DFT results

hydroxylated (1̄11) surface of monoclinic HfO₂ with terminal and bridging OH coverages of 2.3 and 2.3 nm⁻², respectively, reaction O-[C3H9Si]* + Hf(NMe2)4 → O-Hf(NMe2)3* + [C3H9Si]NMe2 (Hf(NMe2)4 = tetrakis(dimethylamido)hafnium) at a full inhibitor layer of (dimethylamino)trimethylsilane (bound by SiMe3(NMe2) + H* → SiC3H9* + C2H7N; 3.1 per nm²), at a gas pressure of 10 Pa, in a 1.31 nm² simulation cell by transition-state theory on HSE06-D3(BJ)//r²SCAN+rVV10 (remark: not checked against measurements; from a constrained structure, not a true saddle; the final products' energy is unknown; with estimated vibrations) -> log10 of the site-normalised net rate (s⁻¹) at 150 °C, parallel reactions not considered -43.6, log10 of the site-normalised net rate (s⁻¹) at 250 °C, parallel reactions not considered -36.9, log10 of the site-normalised net rate (s⁻¹) at 350 °C, parallel reactions not considered -32.4